NaFeO2 (space group I-4m2) / r2SCAN+U / density: 2.85 g/cm³ / energy above competing phases: 92 meV/atom; vs measured: NaFeO2 (phase not stated): density = 4.05 g/cm³
monoclinic magnesium perchlorate (space group P21/c, monoclinic) / r2SCAN+rVV10 / density: 2.59 g/cm³ / energy above competing phases: 70 meV/atom / cohesive energy: 3.06 eV/atom; vs measured: density = 2.6 g/cm³ (298 K)
Na2ZnCl4 (space group I-42m) / r2SCAN / density: 1.97 g/cm³ / energy above competing phases: 61 meV/atom / cohesive energy: 3.01 eV/atom
hexagonal Gd2Re3Ru (space group P63/mmc, hexagonal) / r2SCAN / density: 14.53 g/cm³ / energy above competing phases: -12 meV/atom / cohesive energy: 6.33 eV/atom / states at Fermi level: 0.87 per eV per atom
hexagonal Cu2LaNi3 (space group P6/mmm, hexagonal) / r2SCAN / density: 8.47 g/cm³ / energy above competing phases: 1 meV/atom / cohesive energy: 4.50 eV/atom / states at Fermi level: 0.57 per eV per atom
monoclinic zinc disulfate (space group P21/c, monoclinic), spin polarisation off / r2SCAN / density: 2.76 g/cm³ / cohesive energy: 4.15 eV/atom
orthorhombic BaCaSn (space group Pnma, orthorhombic) / PBE / density: 4.26 g/cm³ / energy above competing phases: -49 meV/atom / cohesive energy: 3.01 eV/atom
tetragonal O6Os2Ru (space group P42/mnm, tetragonal) / PBEsol / density: 10.19 g/cm³ / states at Fermi level: 0.46 per eV per atom
tetragonal SiSrTc (space group P4/nmm, tetragonal) / PBE / density: 4.69 g/cm³ / energy above competing phases: 37 meV/atom / cohesive energy: 4.68 eV/atom / states at Fermi level: 0.85 per eV per atom
tetragonal FeMo2O4 (space group I41/amd, tetragonal) / r2SCAN+U / density: 6.07 g/cm³
monoclinic CaO6Pb2Te (space group P21/c, monoclinic) / r2SCAN / density: 7.90 g/cm³ / energy above competing phases: 10 meV/atom / cohesive energy: 4.42 eV/atom; vs measured: CaO6Pb2Te (monoclinic): density = 7.888 g/cm³ (X-ray density)
orthorhombic BFe4P (space group Pmn21, orthorhombic) / r2SCAN / density: 7.16 g/cm³ / energy above competing phases: 43 meV/atom / cohesive energy: 4.95 eV/atom / states at Fermi level: 0.43 per eV per atom
rhombohedral MnNbW8 (space group R3m, rhombohedral), spin polarisation off / r2SCAN / density: 17.22 g/cm³ / cohesive energy: 7.26 eV/atom / states at Fermi level: 0.44 per eV per atom
NaVO(PO4) (space group P21/c) / r2SCAN / density: 3.49 g/cm³ / energy above competing phases: -36 meV/atom / cohesive energy: 5.47 eV/atom
Sc3FeAl3Si2 (space group P-62m) / PBE / density: 3.63 g/cm³ / cohesive energy: 4.74 eV/atom / states at Fermi level: 0.30 per eV per atom
inverse Heusler Fe2NiSi / r2SCAN / density: 7.41 g/cm³ / energy above competing phases: 13 meV/atom / cohesive energy: 4.97 eV/atom / states at Fermi level: 0.43 per eV per atom